Simulation summary

According to PET-OMAD-S (machine-learned potential), ordered Mg0.75Zn0.25Se (P-43m, #215) has a transverse elastic wave velocity in the polycrystal of 2.035 km s⁻¹ and an elastic-constant Debye temperature T_D of 232.6 K.
At the PET-OMAD-S (machine-learned potential) level, BeZn3Se4 (P-43m) shows a transverse elastic wave velocity in the polycrystal of 2.546 km s⁻¹ and an elastic-constant Debye temperature T_D of 306.6 K.
At the PBEsol level, ordered Ga0.5Al0.5Sb (P-4m2, #115) shows a transverse elastic wave velocity in the polycrystal of 2.486 km s⁻¹ and an elastic-constant Debye temperature T_D of 268.4 K.
At the PBEsol level, SrAg3 (Pm-3m, #221) shows a transverse elastic wave velocity in the polycrystal of 1.145 km s⁻¹ and an elastic-constant Debye temperature T_D of 137.8 K.